DFT results

- KLiNb2O6 [R3]: DFT-PBEsol (remark: doubtful: the cell and its end members may not have kept one structure) formation energy referenced to the R3c phases of LiNbO3 and KNbO3 50.75 meV per atom